1. TiAl2 [Fm-3m], on the lattice of PtAl2: r²SCAN minimum optical phonon frequency ω_min at the Γ point (imaginary modes negative) 299.9 cm-1
2. NbMoRu2 [P4/mmm], +1.5% biaxial strain in the (100) plane, other dimensions held: PET-OMAD-S (machine-learned potential) minimum optical phonon frequency ω_min at the Γ point (imaginary modes negative) 85.20 cm-1
3. C2Si [P3m1], -2.4% biaxial strain parallel to (0001): Tersoff (force field) minimum optical phonon frequency ω_min at the Γ point (imaginary modes negative) 272.2 cm-1
4. SnGe9 [R3m]: SevenNet-0 (machine-learned potential) minimum optical phonon frequency ω_min at the Γ point (imaginary modes negative) 23.00 cm-1
5. VTaK2O6 [Fm-3m]: MACE-MPA-0 (machine-learned potential) minimum optical phonon frequency ω_min at the Γ point (imaginary modes negative) -220.5 cm-1
6. Ga3P2As [P3m1], under uniaxial strain of +2.25% in the [0001] direction, other dimensions fixed: PET-OMat-S (machine-learned potential) minimum optical phonon frequency ω_min at the Γ point (imaginary modes negative) 62.09 cm-1
7. dreyerite (bismuth vanadium tetraoxide), at 12 gigapascals: PBEsol minimum optical phonon frequency ω_min at the Γ point (imaginary modes negative) -97.63 cm-1, average ε∞ 6.190, polarization-averaged long-wavelength refractive index 2.488, optical birefringence (extraordinary minus ordinary) 0.391; vs experiment: BiVO4 (phase not stated) at ambient pressure: refractive index 2.45 (single crystal, at 670 nm, mean refractive index)
8. CeRu2Si2 [I4/mmm]: PBE minimum optical phonon frequency ω_min at the Γ point (imaginary modes negative) 114.1 cm-1
9. Ni7Co2Fe2Mn [Pmmm]: PET-OMat-S (machine-learned potential) minimum optical phonon frequency ω_min at the Γ point (imaginary modes negative) 109.7 cm-1
10. VNb2TaC2 [Cm]: MACE-MPA-0 (machine-learned potential) minimum optical phonon frequency ω_min at the Γ point (imaginary modes negative) 119.7 cm-1
11. PtHfS4 [P2/m], +1.6% biaxial strain parallel to (100): PBE+D3(BJ) minimum optical phonon frequency ω_min at the Γ point (imaginary modes negative) -78.73 cm-1
12. Ti2CN [P4/mmm], at 8 gigapascals: PBE minimum optical phonon frequency ω_min at the Γ point (imaginary modes negative) 299.8 cm-1
13. omega-phase zirconium: PET-MAD-S 1.6 (machine-learned potential) minimum optical phonon frequency ω_min at the Γ point (imaginary modes negative) 110.6 cm-1
14. ordered Sn1.5Ge0.5C [I-4m2]: PBE minimum optical phonon frequency ω_min at the Γ point (imaginary modes negative) 61.22 cm-1
15. AlIr2Mg [Fm-3m]: r²SCAN minimum optical phonon frequency ω_min at the Γ point (imaginary modes negative) 156.5 cm-1
16. rutile tin(IV) oxide [P4_2/mnm], +2% biaxial (001) strain at constant perpendicular cell length: rigid-ion Morse (force field) minimum optical phonon frequency ω_min at the Γ point (imaginary modes negative) 166.2 cm-1